Simulation summary

According to DFT-r2SCAN, In-site C in the core of the 90° In-core Shockley partial in indium phosphide (F-43m, #216) (Burgers vector 1/6⟨112⟩, line along ⟨110⟩, glide plane (111), core structure: glide set, with the double-period reconstruction, one defect per 16.7 Å of line) (remark: this method missed its lab check in Si; the core shifts or is rebuilt, so it depends on the defects' spacing) has a defect–dislocation binding energy for q = 0, positive for attraction of 1.51 eV.